crystal & system & functional & remark & result \\
\hline
clean Si(100)-p(2×2) with buckled dimers & Si atom (in SiH3; bonded to 3 H, and to Si of the surface) of reacted SiH3(NMe2) (split into SiH3 (on Si) and C2H6N (on Si)), coverage 0.85 per nm² & PBEsol ΔSCF on r2SCAN+rVV10 geometries & its lab check passed, but had no case like this; other products may be lower & core-level Si 2p3/2 binding energy (from the vacuum level of the adsorbate-free surface, calibrated to one measured line) 104.96 eV; core-level Si 2p3/2 binding-energy shift (relative to the substrate's own line) 0.62 eV \\
(101) surface of α-cristobalite SiO2 bearing 2.4 trimethylsiloxy and 2.4 OH groups per square nanometer & surface Si atom (bonded to O and 2 C, and to O of the adsorbate; 1.2 Å below the adsorbate-free surface's top heavy atom) beside reacted O2 (turned into CH3O2 (with CH3 from the slab, on Si)), coverage 0.61 per nm² & r2SCAN ΔSCF on r2SCAN+rVV10 geometries & its lab check passed, but had no case like this; one of several forms of this termination; other products may be lower & core-level Si 2p3/2 binding energy (from the vacuum level of the adsorbate-free surface, calibrated to one measured line) 106.64 eV; core-level Si 2p3/2 binding-energy shift (relative to the substrate's own line) -1.20 eV; initial-state part of the Si 2p3/2 shift (relative to the substrate's own line) -1.04 eV; final-state (screening) part of the Si 2p3/2 shift (relative to the substrate's own line) -0.16 eV \\